Computed values

- Si3H8* → SiH3SiH2* + SiH3* on Cl-precovered, Si-terminated Mo3Si(110) (8.9 Cl/nm²), surface cell area 1.35 nm²: rev-vdW-DF2 (remark: the layer rearranges into a higher form than its reference, and a lower one may exist; DFT didn't follow the whole path) transition-state Si–Si bond length for the bond being broken 2.69 Å, TS imaginary mode frequency with a frozen slab (absolute value) 80 cm^-1, total net Bader charge of the adsorbed species in the TS geometry 0.06 e, zero-point energy correction to the forward activation energy 0.00 eV